Simulation summary

When ordered Sc0.5In0.5N (R-3m, rhombohedral) is calculated with MACE-MPA-0 (machine-learned potential), the mean atomic volume is 12.2 A^3/atom.

When a sheet of Sn2Ge2SeS7 is calculated with DFT (PBEsol) (remark: doubtful), the conduction band minimum below the vacuum level is 5.62 eV.

We ran DFT (PBEsol) on a neutral S vacancy (next to 2 Hf and 1 Zr) in a sheet of Hf2ZrS3Se3 (27-atom cell) and found that its electron work function is 4.95 eV.

We ran DFT (PBE) on the (0001) surface of D019 Ti3In (P63/mmc) (9.5 Å film) and found that its electron work function is 4.23 eV.